DFT results

Compound & System & Method & Quadrupole coupling eQVzz/h of ⁶⁹Ga [MHz] & Net spin on the atom (in its Voronoi cell) [electrons] \\
\hline
gallium nitride GaN & complex of an interstitial lithium atom and manganese incorporated on the gallium sublattice, charge 0, spin 5/2, about Cs symmetry, nucleus: Ga with 4 N at 1.93 to 1.96 Å, 3.14 Å from the atom with the most spin, mean of 2 alike & PBEsol on HSE06 geometries & -4.99 & 0.009 \\